Simulation summary

Task: estimate the HSE06-D3//r²SCAN+rVV10 result for XeF2 adsorbed on α-cristobalite SiO2(101) with a mixed termination of 2.4 trimethylsiloxy and 2.4 OH nm⁻² (coverage 0.61 per nm², reacted: split into Xe (unbound), F (on Si) and CH3F (with CH3 from the surface, unbound), 2 Xe-F bonds opened) (remark: not checked against measurements; one of several forms of this termination; other products may be lower).
Answer: reactive adsorption energy relative to the gas-phase molecule (negative = exothermic) -5.52 eV

Task: estimate the ωB97M-V//r²SCAN+rVV10 result for CF2/Si(111):CH3, with each top-layer Si bonded to a single CH3 (coverage 0.87 per nm², reacted: C2H3F2 (with CH3 from the surface, on Si)) (remark: not checked against measurements; other products may be lower).
Answer: reactive adsorption energy relative to the gas-phase molecule (negative = exothermic) -2.03 eV

Q: What does rev-vdW-DF2//r²SCAN+rVV10 give for Si(nPr)Cl3 adsorbed on amorphous HfO2 with 6.7 OH per nm² (coverage 0.84 per nm², reacted: split into SiC3H7Cl2 (on O) and Cl (on Hf), 1 Si-Cl bond opened) (remark: not checked against measurements; one small patch, and a learned potential made the glass; other products may be lower)?
A: The reactive adsorption energy relative to the gas-phase molecule (negative = exothermic) is -1.77 eV.